We ran r²SCAN on monoclinic AuPH in C2/c, monoclinic and found that its formation energy is -0.03 eV per atom.
We ran PBE on cubic GaPd3 in Pm-3m, cubic and found that its bulk modulus is 159 GPa.
When tetragonal MnSr4O5 in I4/m, tetragonal is calculated with r2SCAN+U, the net magnetic moment is 0.00 μB per atom.
When tetragonal InRbSiSe4 in I-4, tetragonal is calculated with r²SCAN, the net magnetic moment is 0.00 μB per atom.